Computed values

crystal  space group  method  remark  energy of mixing from Mg3Al2Se6 and Ca3Al2Se6 in the R3 structure [meV/atom]
CaMg$_2$Al$_2$Se$_6$  P1  PET-OMat-S (machine-learned potential)  doubtful: the cell and its end members may not have kept one structure  16.09